DFT results

HfTaW2Si4C8 [Cm] by GGA-PBEsol => ΔE_f 0.11 eV/atom
Bi₂In₂Te₃S₃ [Pm] by DFT-LDA (remark: doubtful: it includes the strain energy of another functional's geometry) => ΔE_f -0.33 eV/atom
LaSc₆GaN₈ [C2/m] by GGA-PBEsol => ΔE_f -1.64 eV/atom
Mo2Co2Al [Immm] by DFT-LDA => ΔE_f -0.05 eV/atom
La2Ge2Te7 [C2/m] by r2SCAN meta-GGA (remark: doubtful: it includes the strain energy of another functional's geometry) => ΔE_f -0.66 eV/atom
TaV₂S₄Se₂ [P3m1] by rev-vdW-DF2 => ΔE_f -0.91 eV/atom
CaSnTi2O6 [P4mm] by optB88-vdW => ΔE_f -3.05 eV/atom
Ta₂Ni [I4/mmm] by HSE06 hybrid DFT (remark: doubtful: it includes the strain energy of another functional's geometry) => ΔE_f -0.06 eV/atom
In₄GaYN₆ [P3] by SevenNet-l3i5+D3(BJ) (machine-learned potential) => ΔE_f -0.37 eV/atom
ReB3 [R-3m] by r2SCAN meta-GGA => ΔE_f -0.10 eV/atom
Mg2HfZrRh2Ga2 [P-4m2] by revTPSS (remark: doubtful: it includes the strain energy of another functional's geometry) => ΔE_f -0.49 eV/atom
HfAuZn₄ [P6/mmm] by GGA-PBEsol => ΔE_f -0.24 eV/atom
CoAu₂In [Pmmm] by SevenNet-0 (machine-learned potential) => ΔE_f 0.11 eV/atom
Hf₃N₄ [C2/m] by BLYP (remark: doubtful: it includes the strain energy of another functional's geometry) => ΔE_f -1.70 eV/atom
Ge₃Sn₂SeTe₄ [Imm2] by GGA-PBEsol => ΔE_f -0.17 eV/atom
Ru₄Rh₂NiAl₇ [C2/m] by r2SCAN meta-GGA => ΔE_f -0.90 eV/atom
TaPt₄S₆Se₄ [P3m1] by OFR2 (remark: doubtful: it includes the strain energy of another functional's geometry) => ΔE_f -0.55 eV/atom
Co5Al6 [Immm] by GGA-PBEsol => ΔE_f -0.56 eV/atom
CaRu₄Sb₁₂ [Im3̄] by WC (remark: doubtful: it includes the strain energy of another functional's geometry) => ΔE_f -0.28 eV/atom
HfCr₄Zn₃ [P4/mmm] by GGA-PBEsol (remark: not the ground state) => ΔE_f 0.39 eV/atom
YNi₄GaAl₂ [R3̄m] by MACE-MPA-0 (machine-learned potential) => ΔE_f -0.52 eV/atom
Y₅S₇ [C2/m] by GAM (remark: doubtful: it includes the strain energy of another functional's geometry) => ΔE_f -1.66 eV/atom
Sr₂CaAl₇ [P4̄m2] by HSE06 hybrid DFT => ΔE_f -0.19 eV/atom
CsAsS₃ [Immm] by mBEEF (remark: doubtful: it includes the strain energy of another functional's geometry) => ΔE_f -0.66 eV/atom